Relaxed structures from a DFT study of interstitial O at the Σ5 (310)[001] symmetric tilt grain boundary in bcc Mo; one O atom per 0.31 nm² of boundary, pulled along its normal at 0 K with the lateral lattice held, 52-site bicrystal 5.2 Å across at its narrowest with boundaries 13 Å apart

They can include metastable forms, forms that only their symmetry keeps from distorting, and reference structures, such as a clean host or a free molecule. Many lattices were held, and may come from another functional. Learned potentials proposed many of the starting structures, and made any amorphous part.

A periodic cell (52 Mo and 2 O atoms), relaxed in RPBE with the lattice held, which leaves a tensile stress of 7.6 GPa along z:
54
Lattice="6.3545 0 0 -1.5886 5.0237 0 0 0 27.4115" pbc="T T T"
Mo 1.366 4.359 0.046
Mo 4.306 1.483 1.248
Mo 1.07 1.451 1.316
Mo -0.362 3.528 2.293
Mo 2.817 3.539 2.272
Mo 5.953 0.484 3.247
Mo 2.788 0.491 3.261
Mo 1.208 2.502 4.302
Mo 4.377 2.496 4.305
Mo -0.391 4.499 5.328
Mo 2.787 4.492 5.322
Mo -0.389 1.474 6.341
Mo 2.787 1.473 6.339
Mo 1.199 3.481 7.375
Mo 4.373 3.488 7.371
Mo 1.198 0.463 8.386
Mo 4.372 0.464 8.379
Mo -0.379 2.461 9.411
Mo 2.791 2.466 9.412
Mo 1.188 4.474 10.47
Mo 4.372 4.466 10.456
Mo 1.218 1.423 11.408
Mo 4.424 1.435 11.415
Mo -0.571 3.539 12.432
Mo 2.662 3.487 12.541
O 1.64 1.848 13.631
Mo -0.129 0.625 13.676
Mo 3.392 0.657 13.752
Mo 0.451 3.533 14.954
Mo 3.687 3.565 15.023
Mo 1.941 1.478 15.978
Mo 5.12 1.489 15.999
Mo -1.195 4.533 16.953
Mo 1.97 4.526 16.966
Mo 0.381 2.52 18.011
Mo 3.55 2.514 18.008
Mo 1.971 0.525 19.028
Mo 5.149 0.518 19.034
Mo 1.971 3.544 20.045
Mo 5.147 3.542 20.047
Mo 0.385 1.529 21.077
Mo 3.56 1.536 21.081
Mo 0.386 4.553 22.085
Mo 3.56 4.554 22.092
Mo 1.967 2.55 23.118
Mo 5.137 2.555 23.117
Mo 3.57 0.542 24.175
Mo 0.386 0.55 24.161
Mo 0.334 3.581 25.12
Mo 3.54 3.593 25.114
Mo 5.328 1.477 26.138
Mo 2.095 1.529 26.246
O 3.118 3.168 27.337
Mo 4.886 4.391 27.382

A periodic cell (52 Mo and 2 O atoms), relaxed in RPBE with the lattice held, which leaves a tensile stress of 13.9 GPa along z:
54
Lattice="6.3545 0 0 -1.5886 5.0237 0 0 0 28.2099" pbc="T T T"
Mo 1.379 4.363 0.043
Mo 4.864 4.368 0.01
Mo 1.106 1.445 1.396
Mo 4.331 1.429 1.391
Mo -0.395 3.499 2.351
Mo 2.78 3.458 2.461
Mo 2.769 0.433 3.397
Mo 5.935 0.442 3.386
Mo 1.178 2.444 4.459
Mo 4.353 2.445 4.471
Mo -0.411 4.438 5.491
Mo 2.768 4.441 5.511
Mo -0.412 1.416 6.535
Mo 2.767 1.41 6.533
Mo 1.178 3.417 7.588
Mo 4.354 3.419 7.582
Mo 1.175 0.389 8.595
Mo 4.35 0.394 8.616
Mo -0.404 2.392 9.671
Mo 2.771 2.393 9.662
Mo 1.168 4.401 10.745
Mo 4.353 4.383 10.728
Mo 1.212 1.337 11.633
Mo 4.429 1.373 11.723
Mo -0.66 3.491 12.8
Mo 2.662 3.481 12.968
O 1.688 1.753 13.636
Mo -0.099 0.648 14.116
Mo 3.387 0.652 14.149
Mo 0.434 3.586 15.496
Mo 3.659 3.57 15.501
Mo 5.16 1.516 16.456
Mo 1.985 1.556 16.566
Mo -1.171 4.572 17.492
Mo 1.995 4.582 17.502
Mo 0.412 2.569 18.576
Mo 3.587 2.57 18.565
Mo 1.997 0.573 19.616
Mo 5.176 0.576 19.597
Mo 1.998 3.604 20.639
Mo 5.177 3.598 20.64
Mo 0.411 1.595 21.687
Mo 3.587 1.597 21.693
Mo 0.416 4.62 22.721
Mo 3.59 4.625 22.701
Mo 1.995 2.62 23.768
Mo 5.17 2.622 23.776
Mo 0.412 0.631 24.833
Mo 3.597 0.613 24.851
Mo 3.554 3.677 25.738
Mo 0.337 3.641 25.828
Mo 5.425 1.523 26.904
Mo 2.103 1.533 27.072
O 3.078 3.261 27.741

A periodic cell (52 Mo and 2 O atoms), relaxed in RPBE with the lattice held, which leaves a tensile stress of 17.0 GPa along z:
54
Lattice="6.3545 0 0 -1.5886 5.0237 0 0 0 29.0083" pbc="T T T"
Mo 4.79 4.167 0.132
Mo 1.152 4.074 0.382
Mo 1.134 1.213 1.459
Mo 4.318 1.243 1.566
Mo -0.444 3.233 2.492
Mo 2.751 3.175 2.563
Mo 2.743 0.172 3.541
Mo 5.903 0.198 3.54
Mo 1.155 2.184 4.608
Mo 4.326 2.193 4.635
Mo -0.436 4.182 5.654
Mo 2.744 4.185 5.671
Mo 2.745 1.158 6.715
Mo 5.919 1.157 6.712
Mo 1.153 3.153 7.753
Mo 4.334 3.157 7.766
Mo 1.155 0.126 8.799
Mo 4.328 0.136 8.812
Mo -0.435 2.13 9.889
Mo 2.733 2.141 9.867
Mo 4.328 4.119 10.914
Mo 1.13 4.151 10.902
Mo 1.246 1.083 11.902
Mo 4.392 1.089 11.922
Mo 5.338 3.185 13.269
Mo 2.801 3.399 13.344
O 1.831 1.627 13.785
Mo -0.025 0.851 14.636
Mo 3.61 0.944 14.888
Mo 3.629 3.804 15.964
Mo 0.445 3.775 16.069
Mo 5.208 1.785 16.996
Mo 2.013 1.842 17.067
Mo -1.138 4.82 18.044
Mo 2.021 4.846 18.046
Mo 0.439 2.824 19.139
Mo 3.61 2.834 19.113
Mo 2.021 0.833 20.174
Mo 5.201 0.836 20.158
Mo -1.154 3.861 21.217
Mo 2.02 3.859 21.219
Mo 0.432 1.86 22.27
Mo 3.613 1.864 22.257
Mo 0.438 4.881 23.315
Mo 3.611 4.891 23.303
Mo 2.033 2.876 24.37
Mo 5.201 2.887 24.393
Mo 0.438 0.898 25.418
Mo 3.636 0.866 25.406
Mo 0.374 3.928 26.426
Mo 3.52 3.933 26.406
Mo 1.965 1.618 27.85
Mo -0.573 1.831 27.769
O 2.933 3.391 28.289

A periodic cell (52 Mo and 2 O atoms), relaxed in RPBE with the lattice held, which leaves a tensile stress of 20.9 GPa along z:
54
Lattice="6.3545 0 0 -1.5886 5.0237 0 0 0 29.8067" pbc="T T T"
Mo 4.909 4.195 0.103
Mo 1.131 4.037 0.421
Mo 1.12 1.21 1.521
Mo 4.266 1.232 1.749
Mo -0.47 3.24 2.609
Mo 2.729 3.164 2.704
Mo 2.724 0.163 3.673
Mo 5.883 0.199 3.687
Mo 1.133 2.181 4.761
Mo 4.304 2.194 4.81
Mo -0.461 4.176 5.833
Mo 2.72 4.181 5.852
Mo 5.896 1.147 6.901
Mo 2.723 1.152 6.9
Mo 1.132 3.143 7.951
Mo 4.316 3.146 7.969
Mo 1.131 0.115 9.018
Mo 4.304 0.123 9.03
Mo -0.461 2.113 10.122
Mo 2.706 2.12 10.089
Mo 1.117 4.138 11.147
Mo 4.309 4.1 11.161
Mo 1.29 1.077 12.19
Mo 4.366 1.082 12.189
Mo 5.244 3.205 13.535
Mo 2.786 3.403 13.663
O 1.777 1.651 14.114
Mo -0.153 0.826 15.005
Mo 3.626 0.985 15.325
Mo 3.637 3.812 16.425
Mo 0.492 3.79 16.653
Mo 5.228 1.782 17.513
Mo 2.029 1.858 17.608
Mo -1.125 4.823 18.591
Mo 2.034 4.859 18.577
Mo 0.454 2.828 19.715
Mo 3.625 2.841 19.665
Mo 5.219 0.846 20.737
Mo 2.038 0.842 20.756
Mo -1.139 3.875 21.805
Mo 2.035 3.87 21.804
Mo 0.442 1.876 22.873
Mo 3.626 1.879 22.855
Mo 0.454 4.899 23.934
Mo 3.627 4.907 23.922
Mo 2.052 2.902 24.993
Mo 5.219 2.909 25.025
Mo 0.449 0.922 26.065
Mo 3.641 0.884 26.051
Mo 0.392 3.941 27.092
Mo 3.469 3.945 27.094
Mo -0.487 1.818 28.439
Mo 1.971 1.619 28.567
O 2.98 3.371 29.017

A periodic cell (52 Mo and 2 O atoms), relaxed in RPBE with the lattice held, which leaves a tensile stress of 22.3 GPa along z:
54
Lattice="6.3545 0 0 -1.5886 5.0237 0 0 0 30.2059" pbc="T T T"
Mo 4.981 4.219 0.067
Mo 1.137 4.003 0.454
Mo 1.112 1.197 1.55
Mo 4.236 1.204 1.856
Mo -0.488 3.23 2.677
Mo 2.715 3.145 2.791
Mo 2.708 0.142 3.753
Mo 5.869 0.182 3.777
Mo 1.118 2.165 4.846
Mo 4.291 2.177 4.906
Mo -0.478 4.159 5.931
Mo 2.704 4.163 5.951
Mo 2.708 1.135 6.999
Mo 5.882 1.127 7.003
Mo 1.117 3.123 8.054
Mo 4.303 3.125 8.074
Mo 1.116 0.095 9.131
Mo 4.289 0.1 9.143
Mo -0.477 2.092 10.24
Mo 2.691 2.096 10.202
Mo 1.109 4.115 11.271
Mo 4.295 4.079 11.281
Mo 1.314 1.068 12.33
Mo 4.351 1.061 12.32
Mo 5.214 3.196 13.657
Mo 2.786 3.395 13.818
O 1.767 1.647 14.271
Mo -0.215 0.805 15.174
Mo 3.628 1.018 15.557
Mo 3.651 3.825 16.653
Mo 0.526 3.818 16.957
Mo 5.25 1.792 17.778
Mo 2.047 1.877 17.892
Mo -1.108 4.839 18.879
Mo 2.053 4.879 18.854
Mo 3.643 2.857 19.948
Mo 0.471 2.845 20.007
Mo 5.239 0.864 21.033
Mo 2.057 0.859 21.053
Mo -1.121 3.895 22.105
Mo 2.053 3.888 22.101
Mo 0.458 1.897 23.176
Mo 3.644 1.899 23.156
Mo 0.472 4.922 24.245
Mo 3.645 4.927 24.233
Mo 2.07 2.926 25.303
Mo 5.238 2.93 25.344
Mo 0.467 0.944 26.383
Mo 3.652 0.907 26.374
Mo 0.41 3.961 27.422
Mo 3.448 3.953 27.432
Mo -0.45 1.825 28.759
Mo 1.978 1.627 28.921
O 2.997 3.376 29.375

A periodic cell (52 Mo and 2 O atoms), relaxed in RPBE with the lattice held, which leaves a tensile stress of 22.7 GPa along z:
54
Lattice="6.3545 0 0 -1.5886 5.0237 0 0 0 30.4055" pbc="T T T"
Mo -1.331 4.247 0.032
Mo 1.142 3.982 0.475
Mo 1.112 1.192 1.568
Mo 4.222 1.186 1.916
Mo -0.495 3.222 2.715
Mo 2.712 3.134 2.84
Mo 2.702 0.131 3.799
Mo 5.865 0.172 3.827
Mo 1.112 2.155 4.89
Mo 4.286 2.167 4.957
Mo -0.485 4.149 5.982
Mo 2.698 4.152 6.003
Mo 2.702 1.124 7.051
Mo 5.876 1.116 7.055
Mo 1.111 3.111 8.106
Mo 4.298 3.113 8.127
Mo 1.11 0.084 9.188
Mo 4.282 0.087 9.199
Mo -0.484 2.08 10.3
Mo 2.685 2.083 10.258
Mo 1.106 4.101 11.334
Mo 4.287 4.066 11.334
Mo 1.326 1.065 12.399
Mo 4.342 1.051 12.378
Mo 5.2 3.19 13.704
Mo 2.786 3.387 13.885
O 1.761 1.639 14.353
Mo 6.087 0.777 15.225
Mo 3.616 1.051 15.68
Mo 3.652 3.838 16.77
Mo 0.54 3.847 17.125
Mo 5.258 1.807 17.922
Mo 2.05 1.896 18.047
Mo -1.103 4.858 19.034
Mo 2.061 4.9 19.004
Mo 3.65 2.874 20.095
Mo 0.476 2.863 20.163
Mo 2.064 0.877 21.209
Mo 5.247 0.881 21.189
Mo -1.113 3.914 22.262
Mo 2.06 3.906 22.257
Mo 0.464 1.917 23.333
Mo 3.651 1.918 23.311
Mo 0.479 4.942 24.405
Mo 3.653 4.946 24.394
Mo 2.077 2.945 25.464
Mo 5.246 2.949 25.506
Mo 3.656 0.928 26.538
Mo 0.475 0.963 26.54
Mo 0.419 3.979 27.585
Mo 3.437 3.964 27.603
Mo -0.44 1.841 28.913
Mo 1.975 1.642 29.09
O 3 3.388 29.554
